Within ωB97X-D3(BJ), the gas-phase ligand exchange Nb((CH3)3CN)(N(CH3)2)3 + Zn(C2H5)2 → Nb((CH3)3CN)(N(CH3)2)2(C2H5) + Zn(N(CH3)2)(C2H5) is found to have a Nb–N interatomic distance for the bond that reacts in the first reactant of 2.00 Å, a Mayer bond index for the Nb-N bond that reacts in the first reactant of 0.85, a Hirshfeld stockholder charge of the first reactant's niobium atom of 0.78 e, a R_Zn–C (reacting bond in reactant 2) of 1.96 Å, a Mayer bond order of the reacting Zn-C bond in the second reactant of 0.97 and a q(Zn) (Hirshfeld, second reactant) of 0.48 e. monoclinic (P21/c) ZrO2 with La on 3.12% of cation sites and H on 1.56% of anion sites (σ = 0, single SQS configuration, Zr31LaO63H) was studied in LDA (remark: not checked against measurements), where its average ion-clamped dielectric constant ε∞ equals 5.30. Within HSE06, near-interface V_Ga, fully strained (pseudomorphic) In0.5Ga0.5As on InP(001) (depth 5.2 Å in In0.5Ga0.5As from interface 1, 4 As nearest neighbours) (remark: one site in one model; one charge is only metastable; this method missed its lab check) is found to have a vertical trap level above EV of In0.5Ga0.5As, charge state -2 → -3 of 0.69 eV, a structural relaxation energy after vertical charging, q = -2 to q = -3 of 0.14 eV, a vertical trap level above EV of In0.5Ga0.5As, charge state -3 → -2 of 0.43 eV, a structural relaxation energy after vertical charging, q = -3 to q = -2 of 0.11 eV and a ΔQ (-2/-3) of 2.6 amu^½ Å. A defect pair of a F atom occupying an O lattice site and a C atom occupying a Si lattice site (F_O–C_Si) in low quartz (SiO2) (total magnetization (μB): 1 for q = 0, 0 for q = -1, metastable minimum for q = -1) was studied in r2SCAN (remark: it has rearranged away from the named sites; such values missed their lab check), where its energy released on relaxing charge state 0 from the equilibrium geometry of charge state -1 to its own equals 1.99 eV, its Huang–Rhys factor in charge state 0, starting from the geometry of charge state -1 equals 39, its ħω_eff, charge state q = 0, along the 0/-1 configuration coordinate equals 45 meV, its energy released on relaxing charge state -1 from the equilibrium geometry of charge state 0 to its own equals 1.72 eV, its Huang–Rhys factor in charge state -1, starting from the geometry of charge state 0 equals 31 and its ħω_eff, charge state q = -1, along the 0/-1 configuration coordinate equals 49 meV. An O atom (bonded to 1 In, 2 Ga and 1 Zn at 1.94 to 2.12 Å) in amorphous 1:4:1 indium-gallium-zinc oxide (melt-quench model no. 8, without defects) was studied in LAK on r2SCAN geometries (remark: such values missed their lab check; a learned potential made the glass; the sign means little, as η is near 1), where its ¹⁷O quadrupolar coupling constant C_Q equals 3.67 MHz. Within r2SCAN-D4//ωB97X-D3(BJ), an intermediate of the gas-phase oxidative addition Rh(hfac)(CO) + CH4 → RhH(hfac)(CH3)(CO) (singlet, with both the old and the new bonds; hfac: hexafluoroacetylacetonate) (remark: not checked against measurements) is found to have a ΔH(298 K) relative to separated reactants of -74.9 kJ/mol. Within HSE06 on r2SCAN geometries, a Ga atom (bonded to 5 O; to 4 O without the defect; 3.84 Å from the defect) at an O vacancy (charge +2; the missing O was bonded to 1 In, 2 Ga and 1 Zn; nearest metals In at 2.2 Å, Ga at 2.3 Å, Ga at 2.3 Å, Zn at 2.4 Å and Ga at 3.2 Å) in amorphous 1:2:1 indium-gallium-zinc oxide (remark: such values missed their lab check; a learned potential made the glass; includes a lasting rearrangement of the glass) is found to have a ⁷¹Ga QCC (C_Q) of -7.5 MHz. Within r2SCAN with semicore states, an O atom (bonded to 3 In at 2.02 to 2.11 Å) in amorphous 10:1:1 indium-gallium-zinc oxide (melt-quench model no. 6, without defects) (remark: such values missed their lab check; a learned potential made the glass) is found to have a ¹⁷O quadrupolar coupling constant C_Q of 3.94 MHz. interstitial F near the interface of amorphous HfO2 on amorphous InGaZn4O7 (4.6 Å into the amorphous HfO2 from interface 1, bonded to 2 Hf at charge +1, bonded to 3 Hf at charge -1) was studied in HSE06 (remark: one site in one model; its depth differs with its charge), where its total spin magnetization in charge state +1 equals 0.00 μ_B, its nearest-neighbour distance of the F atom (F–Hf), q = +1 equals 2.125 Å and its intrinsic atomic orbital (IAO) partial charge of F in charge state +1 equals -0.49 e. Be on Al's site next to Ti on Al's site in wurtzite AlN (P63mc) (charge -1, spin 1/2, about Cs symmetry, nucleus: Al with 4 N at 1.87 to 1.92 Å, 3.26 Å from the atom with the most spin, mean of 2 alike) was studied in r2SCAN on HSE06 geometries (remark: the sign means little, as η is near 1), where its ²⁷Al nuclear quadrupole coupling constant (NQCC) equals 3.14 MHz. a substitutional carbon defect (C_Si) near the Al2O3-on-SiC interface (4H polytype, (0001) plane) (C-coordinated site (CN = 4) in 4H-SiC, d = 0.6 Å from interface 2, (000-1) C face in contact with Al2O3) was studied in r2SCAN (remark: one site in one model; includes a wider rearrangement of the stack; not converged with the cell's size; the same calculation in HSE06 missed its lab check), where its disproportionation energy U_eff for 2 D^q → D^(q+1) + D^(q−1), q = -1 equals 1.86 eV. An ordered monolayer of the carboxylic acid C3H6O2 (R-COOH → RCOO* + H*, R = ethyl, H* on a surface anion) on clean rutile TiO2(110) was studied in rev-vdW-DF2 (remark: not checked against measurements; sensitive to the slab's thickness; a small difference, which magnifies errors; at one density or more, not every molecule is bonded to the surface; at one density or more, protons moved, so the layer isn't quite the equation's product), where its grafting energy per additional molecule between grafting densities of 3.49 and 5.23 nm⁻² (negative = favourable) equals -0.9 eV. Within PBEsol ΔSCF on r2SCAN+rVV10 geometries, an N atom (bonded to 2 H and C, and to Al of the surface) of intact adsorbed EtNH2 on a-Al2O3 with OH coverage of 7.2 nm⁻² (adsorbed at a surface density of 0.90 × 10¹⁴ per cm²) (remark: one small patch, and a learned potential made the glass; the surface is metastable, as it has a lower form) is found to have a binding energy Eb of the nitrogen 1s level with respect to the vacuum level of the surface without adsorbates (calibrated to one measured line) of 405.95 eV. Within r2SCAN+rVV10, the reaction Cl* + H* → HCl(g) (recombinative desorption) at the two atoms of one dimer (Si-Cl and Si-H) on otherwise H-covered 3C-SiC(001)-2×1 (1.52 nm² cell) (remark: not checked against measurements) is found to have a reaction energy to the separated products of 3.99 eV. the dissociation of adsorbed WO2F2 into adsorbed WO2F and F on O-covered, Si-terminated tetragonal WSi2(112) (4.8 O nm⁻²) (surface cell area 1.24 nm²) was studied in harmonic transition-state theory on RPBE//rev-vdW-DF2 (remark: the surface itself rearranges; the barrier may be too high, as the path starts above the reactants' lowest state; the saddle has no imaginary mode on a rigid slab), where its base-10 logarithm of the forward reaction rate constant in s⁻¹ at 200 °C equals 6.9, its base-10 logarithm of the forward reaction rate constant in s⁻¹ at 300 °C equals 8.0, its base-10 logarithm of the forward reaction rate constant in s⁻¹ at 400 °C equals 8.7 and its log10 of the backward rate constant in site⁻¹ s⁻¹ at 300 °C and unit coverages equals 4.3. Within a collision-limit estimate on PBE0-D3(BJ), the gas-phase reaction InMe2(SiH3) → InMe2 + SiH3 (remark: not checked against measurements) is found to have a log₁₀ of the upper-bound high-pressure-limit rate coefficient in s⁻¹ at 200 °C of -10.1, a log₁₀ of the upper-bound high-pressure-limit rate coefficient in s⁻¹ at 300 °C of -5.2 and a log₁₀ of the upper-bound high-pressure-limit rate coefficient in s⁻¹ at 400 °C of -1.8. A defect pair of an O self-interstitial and an Al atom occupying a Zn lattice site (O_i–Al_Zn) in InGaZnO4 (P2/m) (cation-ordered structure, total magnetic moment 0 μB for q = +1 and 1 μB for q = 0, metastable configuration at q = +1) was studied in DD-r2SCAN (remark: a lower electronic state was found; one charge is never the lowest (negative U); from an extrapolated curve; such values missed their lab check), where its energy released on relaxing charge state 0 from the equilibrium geometry of charge state +1 to its own equals 3.88 eV and its Huang–Rhys factor in charge state 0, starting from the geometry of charge state +1 equals 100. La on Hf's site in a stack of amorphous HfO2 and amorphous SiO2 between TiN(001) electrodes with 1.7 more O per nm² (8.7 Å from the electrode's outer plane at interface 1 (with the amorphous HfO2) and 3.5 Å from the boundary between the oxides, in the amorphous HfO2, at a site bonded to 7 O, 8.6×10¹³ per cm²) was studied in r2SCAN (remark: one site in one model; includes a wider rearrangement of the stack; a lone defect's would differ; not checked against measurements), where its ΔEf at the electrode Fermi energy (reference states: dhcp-La, hcp-Hf) equals -0.25 eV. Within r2SCAN, a regular Si-Si bond with added 2 H near the interface of SiO2 on relaxed Si0.25Ge0.75(001) (in the Si0.25Ge0.75, 0.7 Å away from interface 2) (remark: one site in one model; not checked against measurements) is found to have a passivation reaction energy relative to H2 molecules, with the Fermi level at Si0.25Ge0.75 midgap (negative if exothermic) of -0.12 eV. Ir randomly substituted for Mo in Mo (Im-3m) (c = 12.0/100 per lattice site, no phonons, direction-averaged) was studied in PBEsol + Kubo-Greenwood, where its residual (zero-temperature) resistivity equals 39.6 μΩ cm and its concentration-normalised residual resistivity of the defects equals 3.3 μΩ cm per % of sites. Within ωB97M-V//ωB97X-D3(BJ), the ligand redistribution GeCl4(g) + BBr3(g) → GeBrCl3(g) + BBr2Cl(g) (remark: not checked against measurements) is found to have an enthalpy of activation at 298 K (singlet pathway, from separated reactants) of 101.3 kJ/mol. Within r2SCAN+rVV10, the reaction Ge2H6(g) → Ge2H5* + H* (dissociative adsorption; Ge2H5 goes to the Ge adatom and H to the Ge rest atom) at an adatom and the nearest rest atom (bare Ge and bare Ge) on clean Ge(111)-(2×2) with adatoms (1.66 nm² surface cell) (remark: not checked against measurements) is found to have an E_ads of the unreacted molecule (negative = bound) of -0.36 eV and an E_rxn (product vs. separated reactants) of -1.18 eV. Within r2SCAN on r2SCAN+rVV10 geometries, an Al atom (in C3H7AlO; bonded to O, and to 3 O of the surface) of the adsorbed product of the step O-H* + O-AlMe(OiPr)* → (O)2Al(OiPr)* + CH4 (earlier: AlMe2(OiPr) monomer binds at O-H and loses Me as CH4) on hydroxylated h-La2O3(0001) with 10.0 OH nm⁻² (adsorbed at a surface density of 0.83 × 10¹⁴ per cm²) (remark: one of several forms of this termination; the surface is metastable, as it has a lower form; the product may have lower forms) is found to have a ground-state Bader charge of Al of 2.46 e. Within rev-vdW-DF2//r2SCAN+rVV10, the reaction H2O(g) → O(surface) + H2(g) on initially bare NiSi(010), in the setting Pnma, whose b is the shortest axis, after adsorbing 7.1 O per nm² (1.13 nm² cell) (remark: not checked against measurements; a rebuilt layer, which a real surface needn't reach; the starting surface has a lower form) is found to have a mean reaction energy between zero coverage and this coverage of -1.34 eV.